Q: What does DD-r2SCAN give for Ca on Y's site in cubic Y2O3 (Ia-3) (on the Y site with 6 O neighbours at a mean 2.28 Å, net spin 2 μB at charge +1 and 1 μB at charge 0) (remark: the same atoms are lower as another defect; the host also self-traps holes; from an extrapolated curve; such barriers missed their lab check, and real ones can be far lower)?
A: The classical barrier to hole trapping by the defect in charge state 0, from configuration-coordinate curves is 0.00 eV and the nonradiative hole capture barrier in the Marcus approximation, charge state 0 before capture is 0.01 eV.

Q: What does r2SCAN on HSE06 geometries give for Mo on the Si site in β-SiC (3C polytype, charge +1, spin 1/2, about D2d symmetry, nucleus: C with 4 Si at 1.88 to 1.89 Å, 3.63 Å from the atom with the most spin, mean of 4 alike) (remark: in a test radical the isotropic part was over 25% off the all-electron value)?
A: The carbon-13 contact hyperfine coupling is -1.15 MHz and the b(¹³C) (where A∥ = a + 2b) is 0.17 MHz.